Computed values

formula; system; theory; F_restoring on Br at t = 17.36 fs [eV/Å]; F_restoring on Br at t = 38.43 fs [eV/Å]; F_restoring on Br at t = 64.27 fs [eV/Å]; F_restoring on Br at t = 91.04 fs [eV/Å]; F_restoring on Br at t = 133.04 fs [eV/Å]
Br-modified Ge(100) (1.6 Br atoms/nm² added to the clean p(2×2) buckled-dimer surface); recoil ejection of Br from the surface, single trajectory, topmost Br bonded to 1 surface Ge atom and given 3.845 eV of kinetic energy along the outward normal, 1.28 nm² supercell, T = 0 K; r2SCAN molecular dynamics; 1.93; 1.73; 1.32; 0.97; 0.39